Relaxed structures from a DFT study of an O vacancy near the interface of amorphous Al2O3 on bixbyite In2O3(001)

They can include metastable forms and reference structures, such as a clean host or a free molecule. Learned potentials proposed many of the starting structures, and made any amorphous part.

A periodic cell (Al88In96O275, charge +1, net moment 1 μB), relaxed in HSE06:
459
Lattice="10.1571 10.1571 0 -10.1571 10.1571 0 0 0 26.5713" pbc="T T T"
O -0.595 3.209 0
O -3.733 3.978 0.187
O 1.914 4.44 0.25
O -3.778 14.051 0.252
O 1.924 14.638 0.255
O -6.31 9.427 0.383
O 3.863 9.449 0.374
In -7.515 7.744 0.97
In 2.663 7.758 0.996
In -2.305 2.683 1.137
In 0.073 4.934 1.095
In 0.209 9.826 1.083
In -2.29 12.805 1.141
In 0.067 15.083 1.084
In 0.208 20.003 1.102
In -2.544 7.735 1.162
In 7.649 7.761 1.19
In 2.703 12.938 1.243
In 2.682 2.759 1.276
In -4.818 5.424 1.277
In -4.894 10.674 1.292
In 5.28 10.713 1.26
In -4.749 15.525 1.386
O -0.86 1.243 2.12
O 1.2 6.416 2.146
O -3.843 9.063 2.145
O 6.313 9.075 2.132
O -0.855 11.385 2.103
O 1.162 16.571 2.142
O 4.175 14.186 2.244
O -6.172 6.771 2.341
O 4.02 6.763 2.349
O -5.994 14.164 2.275
O -8.457 9.151 2.433
O 1.705 9.156 2.424
O -1.427 4.129 2.49
O -3.374 6.327 2.534
O -1.081 8.651 2.481
O -1.431 14.278 2.483
O -1.08 18.828 2.503
O -6.512 11.47 2.58
O 3.652 11.484 2.554
O -3.673 11.845 2.646
O 6.483 11.871 2.638
O -3.327 16.504 2.557
O 1.353 3.627 2.699
O 1.355 13.775 2.678
In 2.643 5.225 3.346
In -2.335 10.259 3.347
In 7.815 10.284 3.349
In 2.637 15.384 3.326
In -0.192 2.668 3.705
In -4.646 7.743 3.684
In 0.477 7.746 3.665
In 5.52 7.763 3.689
In -0.183 12.819 3.696
In 0.48 17.906 3.67
In -5.249 12.806 3.793
In 4.903 12.829 3.773
In -7.506 10.295 4.021
In 2.659 10.306 4.006
In -2.372 5.216 4.074
In -2.352 15.369 4.092
O 1.341 1.694 4.849
O -1.055 6.799 4.81
O -6.155 8.713 4.766
O 3.999 8.721 4.763
O 1.346 11.85 4.842
O -3.717 13.828 4.827
O 6.434 13.829 4.831
O -1.051 16.957 4.818
O 3.655 4.125 4.931
O 1.722 6.352 4.888
O -3.374 9.175 4.863
O 6.782 9.183 4.86
O -1.412 11.421 4.872
O 8.738 11.426 4.884
O 3.649 14.285 4.916
O 1.725 16.507 4.882
O -3.84 6.428 5.242
O 6.318 6.429 5.242
O -8.909 9.101 5.226
O 1.249 9.103 5.212
O -0.959 4.03 5.269
O -6.068 11.478 5.3
O 4.092 11.485 5.283
O -0.949 14.179 5.267
In 0.15 0.493 6.238
In -2.386 2.694 6.242
In 2.681 2.698 6.246
In 0.152 5.58 6.236
In -7.486 7.768 6.227
In -2.405 7.772 6.22
In 2.669 7.773 6.226
In 7.751 7.775 6.223
In -4.93 9.956 6.221
In 5.222 9.966 6.22
In 0.154 10.646 6.232
In -2.383 12.844 6.238
In 2.683 12.856 6.237
In 5.214 15.049 6.246
In 0.158 15.737 6.237
In -4.941 15.051 6.252
O 1.267 4.048 7.215
O -6.062 6.434 7.2
O 4.094 6.437 7.202
O -0.977 9.116 7.178
O -3.817 11.512 7.183
O 6.336 11.516 7.183
O 1.269 14.202 7.211
O -0.981 19.274 7.177
O -6.516 9.199 7.548
O 3.639 9.201 7.547
O -1.041 1.726 7.646
O -3.362 4.125 7.56
O -1.424 6.361 7.558
O 1.334 6.813 7.65
O -3.748 8.749 7.626
O 6.404 8.752 7.624
O -8.444 11.437 7.593
O 1.714 11.435 7.588
O -1.04 11.879 7.64
O -3.36 14.277 7.557
O -1.426 16.516 7.557
O 1.334 16.967 7.65
O -6.132 13.821 7.684
O 4.024 13.82 7.676
In 2.683 5.244 8.441
In -2.403 10.321 8.404
In 7.75 10.324 8.403
In 2.684 15.398 8.439
In 0.498 2.705 8.771
In -5.295 7.792 8.753
In -0.206 7.786 8.765
In 4.86 7.794 8.755
In -4.583 12.861 8.779
In 0.496 12.859 8.765
In 5.573 12.865 8.778
In -0.207 17.943 8.762
In -2.387 5.25 9.094
In -7.476 10.325 9.11
In 2.677 10.323 9.11
In -2.389 15.404 9.093
O -3.74 6.829 9.833
O 6.414 6.826 9.831
O -1.036 3.677 9.867
O 1.328 8.761 9.892
O -1.431 9.215 9.931
O 8.726 9.216 9.925
O -3.362 11.446 9.935
O 6.794 11.451 9.932
O -6.137 11.891 9.934
O 4.016 11.891 9.927
O -1.041 13.825 9.864
O 1.329 18.922 9.883
O 1.712 4.132 9.987
O 3.635 6.389 9.966
O 1.708 14.286 9.98
O 3.635 16.547 9.959
O -3.786 4.074 10.299
O -0.96 6.44 10.329
O -6.069 9.157 10.312
O 4.084 9.157 10.316
O -3.788 14.226 10.301
O -0.965 16.595 10.325
O 1.259 1.371 10.356
O 1.253 11.523 10.353
In -2.367 2.727 11.269
In 2.686 2.692 11.345
In 0.15 4.894 11.303
In -4.904 5.618 11.274
In 5.252 5.612 11.276
In -7.473 7.829 11.293
In -2.429 7.797 11.273
In 2.683 7.826 11.302
In 7.727 7.802 11.267
In 0.119 10.002 11.299
In -4.957 10.692 11.318
In 5.197 10.7 11.314
In 2.678 12.846 11.338
In -2.372 12.874 11.275
In 0.14 15.044 11.295
In 0.121 20.164 11.292
O -3.864 9.143 12.219
O 6.294 9.153 12.212
O -6.017 14.202 12.175
O 4.132 14.209 12.153
O 1.237 16.595 12.336
O -0.978 1.385 12.363
O 1.244 6.436 12.359
O -0.979 11.533 12.373
O -1.39 4.133 12.631
O -3.353 6.374 12.598
O -1.06 8.776 12.632
O -8.472 9.203 12.647
O -3.733 11.967 12.624
O 6.422 11.989 12.61
O -1.4 14.282 12.626
O -3.354 16.536 12.591
O -1.062 18.945 12.621
O -6.126 6.885 12.674
O 4.033 6.884 12.681
O 1.677 9.197 12.661
O 1.36 13.816 12.745
O 1.377 3.665 12.758
O -6.531 11.476 12.843
O 3.625 11.48 12.835
In 2.754 5.278 13.393
In -2.48 10.292 13.42
In 7.676 10.31 13.407
In 2.736 15.441 13.371
In 0.392 7.758 13.791
In -5.227 12.89 13.843
In 4.927 12.924 13.822
In 0.397 17.923 13.77
In -0.157 2.74 13.899
In -4.642 7.761 13.916
In 5.527 7.758 13.908
In -0.162 12.892 13.904
In -2.271 5.326 14.14
In -2.276 15.474 14.133
In -7.591 10.228 14.271
In 2.567 10.231 14.262
O 3.92 4.314 14.827
O 3.844 14.437 14.797
O -1.23 17.149 14.835
O -1.23 6.99 14.87
O -3.175 8.967 14.866
O 6.985 8.977 14.851
O -5.994 9.06 14.983
O 4.183 9.081 14.97
O 1.07 1.429 15.065
O -3.425 3.613 15.068
O 1.058 11.558 15.067
O -3.431 13.717 15.052
O 6.143 6.162 15.24
O -1.477 11.279 15.197
O 8.682 11.3 15.183
O -4.359 11.407 15.207
O 5.817 11.455 15.163
O 2.144 16.443 15.238
O -0.789 4.168 15.324
O -4.023 6.187 15.251
O 2.157 6.273 15.255
O -0.811 14.325 15.315
O 1.133 8.89 15.447
O 1.105 19.071 15.414
Al -2.902 12.155 15.782
Al 7.27 12.199 15.765
Al -2.176 8.068 15.936
Al 8.009 8.081 15.899
Al 4.794 10.355 16.03
Al -0.013 0.185 16.067
Al -5.383 10.302 16.085
Al -0.018 10.33 16.079
Al -4.135 4.769 16.233
O 3.346 11.342 16.242
Al -4.172 14.875 16.186
Al 3.102 4.965 16.29
O -6.813 11.334 16.253
Al 3.055 15.093 16.267
O 1.652 3.899 16.435
O 1.603 14.025 16.395
Al 1.705 7.321 16.644
Al 1.676 17.456 16.65
Al 1.921 2.099 16.716
Al 0.084 4.778 16.705
Al 1.913 12.249 16.712
Al 0.057 14.934 16.7
O -1.014 9.05 16.898
O -1.021 19.222 16.882
O -5.52 14.239 17.143
O 4.632 14.271 17.106
O 0.174 6.495 17.198
O 0.111 16.667 17.177
O 7.05 7.643 17.317
O -2.723 15.019 17.342
O -2.708 4.911 17.385
O -3.096 7.632 17.371
O 0.638 1.079 17.506
O 5.641 10.009 17.509
O 0.633 11.229 17.52
O 7.32 12.266 17.536
O 3.066 6.246 17.599
O -4.597 9.909 17.59
O -2.848 12.213 17.554
O 2.845 16.277 17.63
O 1.448 8.471 18.038
O 1.455 18.651 18
O -0.395 3.943 18.291
Al -0.312 8.131 18.334
O -0.4 14.102 18.296
Al -2.685 16.462 18.33
Al -0.311 18.275 18.303
Al -2.158 3.518 18.395
Al -2.591 6.338 18.407
Al 5.903 8.468 18.436
Al -2.168 13.647 18.384
O 2.429 2.757 18.479
O 2.445 12.945 18.456
Al 4.163 13.383 18.541
Al -4.317 8.315 18.581
Al -6.014 13.345 18.565
Al -3.651 10.981 18.715
Al 6.538 11.05 18.701
O -6.029 7.996 18.976
O 4.225 8.221 18.953
Al 3.941 6.374 19.218
O 5.943 6.463 19.171
Al -9.382 10.864 19.24
Al -7.58 8.702 19.339
Al 2.601 8.756 19.284
Al 0.727 10.879 19.265
Al 1.086 13.751 19.341
Al 1.065 3.575 19.353
O -3.959 6.617 19.414
O -1.26 6.955 19.439
O -5.146 11.979 19.394
O 5.007 11.997 19.363
Al 3.357 16.388 19.385
O -1.373 17.098 19.371
O 6.865 9.447 19.538
O -3.349 9.424 19.602
O -0.429 9.536 19.595
O 4.284 14.74 19.645
O -0.396 19.684 19.556
O -3.222 3.93 19.716
O 4.234 4.555 19.669
O 2.43 10.445 19.736
O -3.232 14.07 19.705
O -7.696 10.409 19.756
O 7.722 11.635 20.038
O 0.276 2.172 20.146
O -2.444 11.61 20.057
O 0.278 12.367 20.164
O 1.884 15.019 20.262
O 2.088 17.47 20.288
O 1.766 4.796 20.353
O 2.374 7.378 20.386
Al -4.231 5.327 20.596
Al 8.294 9.867 20.596
Al -4.2 15.451 20.602
Al -1.928 9.839 20.659
Al -6.232 11.154 20.778
Al 3.907 11.215 20.756
Al -3.686 12.723 20.907
Al 6.477 12.751 20.913
O -5.892 6.27 21.215
O 4.469 6.34 21.172
Al -1.615 6.791 21.246
Al -1.547 16.942 21.184
Al 3.64 4.205 21.379
Al 3.662 14.411 21.402
Al -0.914 2.282 21.542
O -7.069 12.61 21.507
O 3.069 12.649 21.505
Al 1.632 6.075 21.616
Al -0.932 12.435 21.557
O -2.836 15.882 21.647
Al 1.671 16.314 21.643
O -2.868 5.688 21.737
Al 3.641 7.772 21.731
O 8.045 8.403 21.706
O -4.632 11.394 21.746
O 5.509 11.41 21.718
O -2.269 8.381 21.797
O -6.42 9.504 21.789
O 3.685 9.56 21.751
O -4.73 14.113 21.777
O 5.428 14.115 21.777
O -0.126 6.133 21.994
O -0.984 10.703 22.014
O 9.189 10.713 21.994
O -0.103 16.263 21.971
O -2.417 2.958 22.112
O -2.435 13.133 22.114
Al -6.178 7.725 22.205
O 0.134 3.395 22.494
O 0.108 13.546 22.527
O 2.533 4.656 22.717
O 2.483 14.832 22.696
Al 1.809 2.844 22.802
O 2.386 7.304 22.844
Al 1.802 13.029 22.82
O -8.653 11.127 22.948
O 2.389 17.509 22.862
O 1.493 11.133 22.985
Al -3.244 4.248 23.092
Al -3.299 14.421 23.082
Al 7.049 8.435 23.19
Al -7.205 10.168 23.222
Al 2.943 10.166 23.225
Al -3.227 8.315 23.341
Al 0.009 0.099 23.39
Al -0.231 4.956 23.388
Al -0.003 10.244 23.408
Al -0.248 15.128 23.393
O -4.943 7.751 23.491
Al -4.424 11.371 23.485
Al 5.727 11.382 23.462
O 6.944 10.102 23.942
O 0.133 8.585 23.968
O -3.254 10.045 23.978
O -4.137 15.754 24.032
O 0.115 18.754 23.96
O 4.126 11.068 24.14
O -1.825 14.943 24.126
O -1.748 4.698 24.166
O -4.045 5.415 24.172
O -6.032 11.078 24.16
O -4.023 12.936 24.184
O 6.136 12.919 24.169
O -2.207 7.423 24.445
O -2.239 17.684 24.406
O 0.851 5.842 24.54
Al 1.773 7.665 24.529
O 0.832 16.017 24.547
Al 1.748 17.858 24.541
O 1.629 3.116 24.584
O 1.648 13.302 24.6
O -7.65 9.342 24.66
O 2.56 9.293 24.652
O -0.663 1.066 24.775
O -0.679 11.214 24.787
Al -5.343 6.347 24.91
Al 2.281 4.789 25.132
Al 4.737 6.046 25.108
Al 2.31 15.018 25.144
Al -2.673 5.848 25.241
Al -2.727 16.134 25.16
O 4.097 14.737 25.319
O 4.085 4.407 25.354
O 3.127 6.705 25.436
Al -0.694 7.795 25.407
Al -2.238 10.505 25.387
Al 7.931 10.54 25.384
O 3.112 16.949 25.449
Al -0.713 17.999 25.406
Al 0.458 2.245 25.595
Al 0.468 12.404 25.579
Al 5.248 13.414 25.601
Al -4.895 13.263 25.681
Al -6.944 10.585 25.785
Al 3.231 10.602 25.767
O 5.98 6.602 26.314
O -4.137 6.716 26.301
O 0.909 8.053 26.323
O -1.528 9.162 26.334
O 8.62 9.195 26.343
O 0.874 18.239 26.33
O 4.201 12.14 26.447
O -1.365 6.355 26.539
O -3.259 11.322 26.504
O 1.581 11.304 26.526
O 6.924 11.331 26.524
O -5.976 12.069 26.501
O -1.415 16.563 26.49
O -8.587 11.312 26.554
O -0.597 13.371 26.55

A periodic cell (Al88In96O275), relaxed in HSE06:
459
Lattice="10.1571 10.1571 0 -10.1571 10.1571 0 0 0 26.5713" pbc="T T T"
O -8.613 11.25 0.03
O -3.755 3.948 0.201
O 1.896 4.409 0.155
O 1.935 14.629 0.246
O 3.859 9.461 0.349
O -3.74 14.032 0.28
O -6.308 9.415 0.376
In 2.684 7.737 0.941
In 0.089 4.914 1.042
In -7.515 7.731 0.956
In -2.321 2.661 1.138
In -2.536 7.729 1.141
In 0.228 9.815 1.068
In -2.269 12.787 1.149
In 0.069 15.083 1.059
In 0.193 19.959 1.102
In 2.681 2.765 1.233
In 7.62 7.734 1.17
In 2.707 12.926 1.233
In -4.81 5.416 1.271
In -4.896 10.665 1.284
In 5.273 10.7 1.25
In -4.758 15.501 1.373
O -0.869 1.216 2.123
O 1.206 6.396 2.116
O -3.836 9.054 2.134
O 6.302 9.061 2.134
O -0.842 11.371 2.104
O 1.166 16.554 2.138
O 4.177 14.181 2.243
O 4.02 6.75 2.341
O -6.165 6.764 2.334
O -6.002 14.148 2.268
O -8.459 9.124 2.437
O 1.72 9.135 2.41
O -1.422 4.12 2.474
O -3.364 6.324 2.523
O -1.075 8.64 2.465
O -1.412 14.27 2.485
O -1.092 18.795 2.498
O -6.514 11.464 2.567
O 3.65 11.477 2.551
O -3.67 11.829 2.647
O 6.477 11.855 2.641
O -3.334 16.482 2.558
O 1.352 3.618 2.665
O 1.367 13.76 2.675
In 2.64 5.215 3.326
In -2.327 10.246 3.338
In 7.811 10.265 3.342
In 2.64 15.374 3.318
In 0.487 7.729 3.637
In -0.192 2.658 3.681
In -4.643 7.737 3.671
In 5.515 7.746 3.682
In -0.175 12.813 3.693
In 0.479 17.89 3.665
In -5.254 12.794 3.782
In 4.903 12.821 3.767
In -7.509 10.287 4.005
In 2.659 10.292 3.994
In -2.364 5.208 4.057
In -2.351 15.359 4.085
O 1.339 1.691 4.838
O -1.05 6.793 4.8
O -6.152 8.707 4.76
O 4 8.711 4.761
O 1.349 11.841 4.841
O -3.72 13.818 4.822
O 6.436 13.824 4.825
O -1.049 16.947 4.822
O 3.651 4.118 4.924
O 1.723 6.343 4.874
O -3.371 9.167 4.856
O 6.781 9.171 4.861
O -1.41 11.413 4.868
O 8.736 11.418 4.879
O 3.652 14.279 4.915
O 1.728 16.498 4.88
O -3.836 6.421 5.232
O 6.32 6.42 5.244
O -8.908 9.096 5.224
O 1.247 9.093 5.2
O -0.954 4.022 5.257
O -6.071 11.47 5.294
O 4.093 11.477 5.279
O -0.948 14.171 5.269
In 0.148 0.489 6.23
In -2.384 2.688 6.233
In 2.678 2.693 6.237
In 0.152 5.575 6.225
In -7.485 7.764 6.221
In -2.402 7.765 6.211
In 2.667 7.767 6.216
In 7.75 7.768 6.221
In -4.93 9.949 6.212
In 5.224 9.959 6.215
In 0.156 10.637 6.226
In -2.385 12.835 6.232
In 2.686 12.849 6.234
In -4.943 15.043 6.244
In 5.218 15.045 6.24
In 0.159 15.731 6.236
O 1.266 4.044 7.213
O -6.059 6.43 7.199
O 4.092 6.431 7.198
O -0.978 9.11 7.174
O -3.819 11.505 7.18
O 6.337 11.512 7.182
O 1.272 14.197 7.209
O -0.981 19.272 7.177
O -6.516 9.195 7.547
O 3.637 9.196 7.543
O -1.041 1.725 7.644
O -3.359 4.12 7.558
O -1.425 6.355 7.554
O 1.332 6.809 7.641
O -3.748 8.742 7.621
O 6.404 8.749 7.624
O -8.446 11.434 7.59
O 1.714 11.431 7.585
O -1.04 11.873 7.638
O -3.361 14.271 7.554
O -1.425 16.513 7.558
O 1.335 16.965 7.649
O -6.135 13.815 7.68
O 4.027 13.816 7.675
In 2.681 5.241 8.437
In -2.405 10.316 8.402
In 7.75 10.324 8.403
In 2.687 15.396 8.438
In 0.496 2.703 8.77
In -5.296 7.791 8.753
In -0.207 7.782 8.761
In 4.857 7.791 8.751
In -4.585 12.858 8.776
In 0.495 12.856 8.763
In 5.576 12.864 8.779
In -0.206 17.943 8.762
In -2.387 5.248 9.094
In -7.477 10.324 9.108
In 2.679 10.322 9.107
In -2.392 15.403 9.091
O -3.74 6.828 9.836
O 6.413 6.827 9.831
O -1.036 3.674 9.876
O 1.328 8.759 9.883
O -1.432 9.211 9.928
O 8.726 9.218 9.925
O -3.365 11.445 9.933
O 6.796 11.452 9.936
O -6.14 11.892 9.935
O 4.017 11.893 9.927
O -1.043 13.825 9.861
O 1.328 18.922 9.885
O 1.709 4.132 9.986
O 3.632 6.389 9.962
O 1.707 14.287 9.977
O 3.635 16.548 9.962
O -3.784 4.075 10.302
O -0.962 6.437 10.328
O -6.07 9.159 10.313
O 4.086 9.159 10.312
O -3.792 14.227 10.298
O -0.967 16.596 10.324
O 1.258 1.371 10.355
O 1.254 11.523 10.35
In -2.368 2.728 11.282
In 2.682 2.695 11.349
In 0.147 4.892 11.31
In -4.903 5.62 11.282
In 5.249 5.616 11.278
In -7.474 7.832 11.299
In -2.431 7.796 11.277
In 2.683 7.829 11.3
In 7.726 7.805 11.269
In 0.119 10.002 11.296
In -4.962 10.695 11.323
In 5.196 10.702 11.319
In 2.679 12.849 11.34
In -2.376 12.876 11.274
In 0.138 15.046 11.295
In 0.12 20.168 11.297
O -3.867 9.146 12.219
O 6.295 9.158 12.215
O -6.021 14.208 12.175
O 4.131 14.213 12.158
O 1.235 16.599 12.34
O -0.976 1.39 12.373
O 1.24 6.439 12.357
O -0.984 11.535 12.365
O -3.353 6.376 12.607
O -1.061 8.777 12.629
O 1.681 9.203 12.646
O -3.739 11.974 12.625
O 6.42 11.991 12.621
O -1.408 14.288 12.624
O -3.356 16.54 12.591
O -1.061 18.946 12.621
O -1.391 4.136 12.652
O -6.126 6.888 12.68
O 4.033 6.889 12.678
O -8.473 9.208 12.652
O 1.352 13.821 12.737
O 1.369 3.668 12.76
O -6.538 11.482 12.847
O 3.625 11.484 12.834
In 2.749 5.287 13.398
In -2.481 10.296 13.418
In 7.679 10.313 13.418
In 2.731 15.442 13.376
In 0.393 7.761 13.794
In 4.924 12.92 13.84
In 0.397 17.928 13.781
In -0.158 2.753 13.927
In -4.646 7.762 13.93
In 5.524 7.764 13.917
In -5.233 12.901 13.85
In -0.17 12.9 13.902
In -2.285 15.483 14.137
In -2.272 5.329 14.161
In -7.601 10.24 14.281
In 2.561 10.238 14.263
O 3.89 4.305 14.827
O 3.815 14.417 14.799
O -1.234 17.158 14.839
O -1.232 6.997 14.878
O -3.174 8.969 14.863
O 6.991 8.977 14.855
O -5.997 9.077 14.986
O 4.179 9.087 14.967
O 1.068 1.44 15.085
O -3.422 3.613 15.085
O 1.055 11.581 15.058
O -3.442 13.729 15.062
O 6.127 6.162 15.236
O -1.486 11.292 15.187
O 8.684 11.307 15.191
O -4.369 11.415 15.208
O 5.814 11.454 15.181
O 2.15 16.458 15.241
O -4.037 6.173 15.258
O 2.161 6.298 15.252
O -0.822 14.335 15.309
O -0.785 4.179 15.366
O 1.114 8.925 15.412
O 1.101 19.085 15.422
Al -2.911 12.164 15.78
Al 7.269 12.198 15.783
Al -2.168 8.085 15.942
Al 8.012 8.089 15.918
Al 4.787 10.348 16.048
Al -0.009 0.197 16.087
Al -5.397 10.319 16.096
Al -0.017 10.344 16.074
O 3.339 11.347 16.237
Al -4.163 14.891 16.212
Al -4.114 4.768 16.265
Al 3.099 4.97 16.299
O -6.822 11.348 16.283
Al 3.052 15.095 16.272
O 1.649 3.907 16.441
O 1.589 14.04 16.392
Al 1.73 7.332 16.666
Al 1.907 12.265 16.705
Al 0.039 14.94 16.702
Al 1.667 17.452 16.665
Al 1.92 2.123 16.753
Al 0.095 4.791 16.753
O -1.014 9.067 16.899
O -1.018 19.234 16.899
O -5.523 14.253 17.148
O 4.636 14.276 17.114
O 0.186 6.522 17.216
O 0.1 16.67 17.176
O 7.061 7.637 17.327
O -2.674 4.91 17.403
O -3.103 7.632 17.36
O -2.722 15.035 17.356
O 0.638 1.096 17.531
O 5.642 9.981 17.515
O 0.615 11.264 17.51
O -2.857 12.223 17.548
O 7.335 12.272 17.548
O 3.021 6.232 17.608
O -4.605 9.914 17.591
O 2.834 16.273 17.635
O 1.472 8.57 17.975
O 1.45 18.647 18.016
Al -0.271 8.156 18.329
O -0.414 14.107 18.293
Al -0.319 18.29 18.331
Al -2.126 3.512 18.429
O -0.352 3.988 18.38
Al -2.57 6.356 18.404
O 2.438 12.959 18.444
Al -2.182 13.651 18.393
Al -2.669 16.474 18.365
O 2.429 2.821 18.523
Al 5.885 8.418 18.48
Al 4.161 13.373 18.546
Al -4.318 8.316 18.578
Al -6.005 13.396 18.6
Al -3.662 10.995 18.712
Al 6.531 11.033 18.702
O 4.192 8.213 18.941
O -6.026 7.984 18.97
O 5.994 6.536 19.237
Al 3.745 6.427 19.32
Al -7.569 8.704 19.342
Al 2.594 8.784 19.308
Al -9.39 10.87 19.267
Al 0.732 10.9 19.253
O 4.999 11.981 19.349
Al 1.078 13.765 19.328
O -3.94 6.622 19.413
O -1.249 6.987 19.431
O -5.148 11.997 19.392
Al 3.328 16.363 19.395
O -1.351 17.108 19.4
Al 1.115 3.605 19.484
O 6.85 9.441 19.55
O -3.35 9.435 19.59
O -0.422 9.555 19.591
O -0.406 19.696 19.581
O -3.22 3.932 19.721
O 4.215 4.602 19.696
O -7.694 10.412 19.748
O 2.421 10.475 19.742
O -3.259 14.085 19.697
O 4.283 14.726 19.656
O -2.449 11.629 20.044
O 7.716 11.63 20.026
O 2.178 7.286 20.116
O 0.293 2.179 20.188
O 0.273 12.384 20.158
O 1.864 15.055 20.224
O 2.105 17.484 20.31
O 1.852 4.754 20.629
Al -4.213 5.328 20.591
Al -1.931 9.858 20.643
Al 8.261 9.862 20.625
Al -4.26 15.476 20.589
Al -6.236 11.16 20.774
Al 3.927 11.197 20.761
Al -3.703 12.741 20.904
Al 6.516 12.749 20.919
O -5.875 6.253 21.218
O 4.365 6.358 21.187
Al -1.614 6.826 21.23
Al -1.588 16.96 21.217
Al 3.703 14.404 21.423
Al 3.605 4.231 21.48
Al 1.65 6.359 21.5
Al -0.94 12.444 21.549
O -7.082 12.589 21.488
O 3.092 12.652 21.505
Al -0.854 2.284 21.604
Al 1.654 16.313 21.638
O -2.843 5.702 21.725
O 7.982 8.407 21.738
O 3.692 9.557 21.728
O -4.635 11.393 21.738
O 5.535 11.424 21.715
O -2.881 15.884 21.664
O -2.283 8.403 21.785
O -6.41 9.48 21.774
O -4.739 14.119 21.776
O 5.465 14.12 21.789
O -0.09 6.213 21.959
O -0.997 10.711 22.004
O 9.169 10.713 22.011
O -0.121 16.268 21.973
O -2.365 2.982 22.103
O -2.441 13.141 22.105
Al -6.178 7.706 22.193
Al 4.235 7.803 22.241
O 0.212 3.401 22.527
O 0.107 13.55 22.517
O 2.479 14.831 22.668
O 2.522 7.326 22.791
Al 1.802 13.026 22.798
Al 1.873 2.757 22.869
O -8.669 11.051 22.91
O 1.474 11.143 22.947
O 2.391 17.5 22.867
Al -3.207 4.258 23.082
O 2.774 4.411 23.067
Al -3.31 14.432 23.063
Al 6.839 8.364 23.177
Al -7.219 10.107 23.211
Al 2.924 10.178 23.175
Al -0.172 4.995 23.332
Al -3.238 8.332 23.328
Al -0.014 0.046 23.386
Al -0.003 10.24 23.384
Al -0.25 15.123 23.384
O -4.944 7.737 23.487
Al -4.452 11.372 23.479
Al 5.714 11.375 23.461
O 0.154 8.569 23.925
O -3.273 10.051 23.974
O 6.877 10.069 23.951
O 0.107 18.704 23.951
O -1.695 4.747 24.121
O -6.061 11.052 24.138
O 4.091 11.106 24.11
O -1.822 14.936 24.113
O -4.147 15.7 24.077
O -4.014 5.41 24.173
O -4.039 12.924 24.188
O 6.163 12.909 24.165
O -2.2 7.459 24.429
O -2.301 17.684 24.394
O 0.95 5.819 24.469
Al 1.826 7.643 24.489
O 0.845 15.992 24.537
Al 1.735 17.83 24.549
O 1.633 2.925 24.646
O 2.545 9.313 24.612
O 1.654 13.292 24.584
O -7.668 9.318 24.671
O -0.69 1.001 24.78
O -0.679 11.205 24.77
Al -5.33 6.338 24.902
Al 2.337 4.621 24.982
Al 4.751 6.077 25.146
Al 2.317 14.999 25.134
Al -2.635 5.876 25.204
Al -2.722 16.12 25.152
O 4.106 14.728 25.276
Al -0.676 7.828 25.383
Al -2.244 10.511 25.374
Al 7.884 10.488 25.368
Al -0.751 17.984 25.383
O 4.131 4.445 25.512
O 3.195 6.82 25.461
O 3.121 16.938 25.456
Al 0.415 2.161 25.633
Al 0.471 12.394 25.561
Al 5.252 13.404 25.585
Al 3.228 10.606 25.732
Al -4.864 13.264 25.703
Al -6.96 10.571 25.779
O 6.018 6.61 26.343
O -4.121 6.709 26.294
O 0.908 8.064 26.302
O -1.525 9.172 26.322
O 8.593 9.162 26.345
O 0.854 18.209 26.326
O 4.197 12.14 26.433
O -1.344 6.362 26.504
O -3.258 11.32 26.505
O 1.58 11.3 26.513
O 6.915 11.302 26.528
O -5.976 12.053 26.482
O -0.586 13.358 26.543
O -1.406 16.539 26.47
O -0.628 3.174 26.565
